Simulation summary

[r2SCAN meta-GGA] a-InGaZnO₄ (cooling rate 270 K/ps), In atom (bonded to 5 O and 1 H; to 6 O without the defect; 2.21 Å from the defect) at an O vacancy holding one H (charge -1; as H on metal; the missing O was bonded to 2 In, 1 Ga and 1 Zn; nearest metals Ga at 1.8 Å, Zn at 1.9 Å, In at 2.3 Å, In at 3.5 Å and In at 3.6 Å) (remark: not checked against measurements; a learned potential made the glass; metals trap two of the electrons, and in HSE06 such forms are almost never as stable as charge +1; includes a lasting rearrangement of the glass; without the cell's charged background, about 0.2 eV higher per unit of positive charge; with the core hole its sign may differ): ΔEB(In 1s, initial state) with respect to the pristine-film In average = 0.25 eV, defect-induced initial-state shift in the In 1s binding energy of the same atom = 0.16 eV